Simulation summary

Heusler MnCu2In was studied in r²SCAN+rVV10, where its DOS within ~0.4 eV of EF equals 0.324 states/eV per atom, its spin polarization around the Fermi energy equals -17.93 % and its highest spin magnetic moment among all atomic sites equals 4.031 μ_B. Within rMS-RPBEl, neutral H_i in In5 Rh1 Sc1 (space group P4/mmm) (calculated in a cell of 28 atoms) is found to have a DOS within ~0.4 eV of EF of 0.334 states/eV per atom. Within DFT-HSE06, Pt_Au (site 3 of 4) in Ag2 Au9 Pd1 (space group P4/mmm) (1/36 substitution) is found to have a DOS within ~0.4 eV of EF of 0.221 states/eV per atom. Within r²SCAN+D3(BJ)-ATM, Pd1 Sc1 Y1 (space group P31m) is found to have a DOS within ~0.4 eV of EF of 1.002 states/eV per atom. Neutral V_P (9-fold site) in Ni4 P4 Sc3 (space group C2/m) (calculated in a cell of 33 atoms) was studied in DFT-PBEsol, where its DOS within ~0.4 eV of EF equals 0.448 states/eV per atom. In_Ge (8-fold site) in Ge4 Ni5 Pd1 Pt1 (space group P3m1) (1/12 substitution) was studied in DFT-PBEsol, where its DOS within ~0.4 eV of EF equals 0.537 states/eV per atom. Within DFT-r2SCAN, Al9 Mo2 Pt1 (space group R3) is found to have a DOS within ~0.4 eV of EF of 0.374 states/eV per atom. β1-trinickel silicide was studied in LDA (VWN), where its DOS within ~0.4 eV of EF equals 0.629 states/eV per atom. Within DFT-PBEsol, neutral V_Y in Ag1 Au1 Pd1 Y1 (space group I-4m2) (calculated in a cell of 32 atoms) is found to have a DOS within ~0.4 eV of EF of 0.380 states/eV per atom. Ta1 V1 W4 (space group P4/mmm) was studied in AM05, where its DOS within ~0.4 eV of EF equals 0.497 states/eV per atom. Within r²SCAN+SOC, Au4 Cu1 Ga2 Sr1 (space group R-3m) is found to have a DOS within ~0.4 eV of EF of 0.329 states/eV per atom. Within HISS, Ge_B (site 1 of 4) in Al3 As1 B4 N6 (space group R3m) (6.25% Ge-doped) is found to have a DOS within ~0.4 eV of EF of 0.050 states/eV per atom. Within DFT-PBEsol, Sn substituting for V in γ-VH2 (space group Fm-3m) (1 in 16) is found to have a DOS within ~0.4 eV of EF of 0.538 states/eV per atom, a spin polarization around the Fermi energy of 4.79 % and a net magnetic moment of the simulation cell (spin only) of 3.529 μ_B. Within DFT-r2SCAN, neutral V_Ni (next to 8 Fe and 4 Ni) in Fe5 Mn2 Ni3 (space group P2/m) (calculated in a cell of 40 atoms) is found to have a DOS within ~0.4 eV of EF of 0.658 states/eV per atom, a spin polarization around the Fermi energy of -53.67 %, a net magnetic moment of the simulation cell (spin only) of 93.9 μ_B and a highest spin magnetic moment among all atomic sites of 3.530 μ_B. Sn_As in As2 Sb1 Se6 (space group C2/c) (1/8 substitution) was studied in DFT-PBEsol, where its DOS within ~0.4 eV of EF equals 0.275 states/eV per atom. Neutral Zr_Ga in C2 Ga1 Zr3 (space group P63/mmc) (calculated in a cell of 36 atoms) was studied in DFT (LDA), where its DOS within ~0.4 eV of EF equals 0.333 states/eV per atom. Within r²SCAN+D3(BJ)-ATM, Cu1 Hf4 Pd1 (space group Cmmm) is found to have a DOS within ~0.4 eV of EF of 0.591 states/eV per atom. Within DFT-PBEsol, neutral V_As (8-fold site) in As3 Ca2 La4 N2 (space group I4/mmm) (calculated in a cell of 33 atoms) is found to have a DOS within ~0.4 eV of EF of 0.294 states/eV per atom. Within optB86b-vdW, Ni substituting for Ir in L10 VIr (space group P4/mmm) (1 in 16) is found to have a DOS within ~0.4 eV of EF of 1.058 states/eV per atom. Cu1 Ni3 Y2 (space group P63/mmc) was studied in vdW-DF2, where its DOS within ~0.4 eV of EF equals 0.594 states/eV per atom. Within DFT-PBEsol, Ru substituting for Fe in ScFeIn5 (space group Pmmm) (1 in 4) is found to have a DOS within ~0.4 eV of EF of 0.502 states/eV per atom, a spin polarization around the Fermi energy of -7.59 %, a net magnetic moment of the simulation cell (spin only) of 0.942 μ_B and a highest spin magnetic moment among all atomic sites of 1.779 μ_B. Ag_Au (site 2 of 3) in Au3 Pd4 Y1 (space group Pmma) (1/12 substitution) was studied in DFT-r2SCAN, where its DOS within ~0.4 eV of EF equals 0.310 states/eV per atom. Se_O (site 2 of 5) in O7 W1 Y3 (space group C2221) (1/28 substitution) was studied in DFT-r2SCAN, where its DOS within ~0.4 eV of EF equals 0.028 states/eV per atom. Nb_Mo in Fe1 Mo1 Ti6 (space group I4/mmm) (1/4 substitution) was studied in DFT-HSE06, where its DOS within ~0.4 eV of EF equals 0.945 states/eV per atom.